DFT results

1. Mg2AsBr (R3m, rhombohedral): PET-OMat-S (machine-learned potential) stiffness matrix element C44 6.23 GPa